Computed values

Crystal	Case	Functional	Remark	ΔE relative to the polar Pca2_1 phase [meV per formula unit]
monoclinic (P21/c) Hf0.5Zr0.5O2 with Y on 6.25% and Ti on 3.12% of cation sites and compensating vacancies on 1.56% of O sites	σ = 0, single SQS configuration, Zr15Hf14Y2TiO63	HSE06 on r2SCAN+rVV10 geometries	not checked against measurements	-61.3